DFT results

Formula; Symmetry; Method; V/N [Å³ per atom]
Ag12RuO4(PO4)3; F23; DFT-r2SCAN; 13.9
Zn₂PBr; Pna2₁; DFT-HSE06; 24.2